Calculated properties

- Sc$_2$InO [No. 166]: r²SCAN ΔE$_f$ -1.84 eV per atom
- NaAuH$_2$S$_2$ [No. 6]: r²SCAN ΔE$_f$ -0.39 eV per atom
- Hf$_5$In$_2$Sn [No. 139]: SevenNet-l3i5 (machine-learned potential) ΔE$_f$ -0.20 eV per atom
- Mn$_2$FeGe$_3$ [No. 65]: LDA ΔE$_f$ -0.18 eV per atom
- Mg$_3$GeO [No. 221]: PBEsol ΔE$_f$ -1.12 eV per atom
- SmPt2Zn2 [#123]: optPBE-vdW ΔE$_f$ -0.76 eV per atom
- Al$_2$Sc$_3$Ga$_2$N$_7$ [No. 107]: MS0 (remark: doubtful: it includes the strain energy of another functional's geometry) ΔE$_f$ -1.20 eV per atom
- AlB$_4$N$_5$ [No. 82]: r²SCAN ΔE$_f$ -1.24 eV per atom
- MnIrCoSn [F-43m]: RPA@PBEsol (remark: doubtful: it includes the strain energy of another functional's geometry) ΔE$_f$ -0.27 eV per atom
- PbMn$_2$SeTe$_2$ [No. 156]: r²SCAN (remark: not the ground state) ΔE$_f$ -0.52 eV per atom
- Ge$_7$Si$_2$C$_3$ [No. 156]: LAK ΔE$_f$ 0.56 eV per atom
- Ag2ZnAlTe4 [#40]: HSE06 (remark: doubtful: it includes the strain energy of another functional's geometry) ΔE$_f$ -0.35 eV per atom
- Li$_6$MoO$_6$ [No. 148]: r²SCAN ΔE$_f$ -2.21 eV per atom
- CoPtGa$_8$ [No. 65]: N12 (remark: doubtful: it includes the strain energy of another functional's geometry) ΔE$_f$ -0.21 eV per atom
- Mg$_3$Zr$_2$TaZn$_3$Sn$_3$ [No. 2], P-1 order with 44% unlike pairs: r2SCAN+rVV10 (remark: doubtful: it includes the strain energy of another functional's geometry) ΔE$_f$ -0.19 eV per atom
- K$_2$NaTiOF$_5$ [No. 107]: r²SCAN ΔE$_f$ -3.33 eV per atom
- Nb$_3$WAl$_2$C$_2$ [No. 156]: PBEsol ΔE$_f$ -0.46 eV per atom
- CdPbTe$_2$ [No. 123]: SG4 ΔE$_f$ -0.27 eV per atom
- Cd$_7$In$_3$O$_2$ [No. 65]: r²SCAN ΔE$_f$ -0.23 eV per atom
- Ir$_4$In$_3$Pb$_3$ [No. 10]: LDA (remark: doubtful: it includes the strain energy of another functional's geometry) ΔE$_f$ 0.09 eV per atom
- MgB2O4 [I4/m]: PBEsol ΔE$_f$ -2.48 eV per atom
- Zr$_4$SnC$_2$Se [No. 187]: MACE-MPA-0 (machine-learned potential) ΔE$_f$ -1.01 eV per atom
- Fr3RbCu4 [Pmmm]: r²SCAN ΔE$_f$ 0.59 eV per atom
- InLaAu$_2$Zn$_2$ [No. 12]: HSE06 ΔE$_f$ -0.52 eV per atom
- Ba$_2$SbSiAs [No. 11]: r²SCAN ΔE$_f$ -0.93 eV per atom
- V$_3$Se$_4$Te$_2$ [No. 187]: HSE06+D3(BJ) (remark: doubtful: it includes the strain energy of another functional's geometry) ΔE$_f$ -0.66 eV per atom
- MgY$_2$Ag [No. 123]: RPA@r2SCAN ΔE$_f$ -0.20 eV per atom
- TiRu3 [Pm-3m]: PBEsol+SOC ΔE$_f$ -0.18 eV per atom
- Ni2AuSn [Amm2]: SOGGA (remark: doubtful: it includes the strain energy of another functional's geometry) ΔE$_f$ -0.11 eV per atom
- Ru$_3$NiSi$_4$ [No. 146]: r²SCAN (remark: doubtful: it includes the strain energy of another functional's geometry) ΔE$_f$ -0.56 eV per atom
- Sc$_6$IrCo$_5$ [No. 65]: r²SCAN (remark: doubtful) ΔE$_f$ -0.47 eV per atom
- SrP [No. 225]: r²SCAN ΔE$_f$ -0.78 eV per atom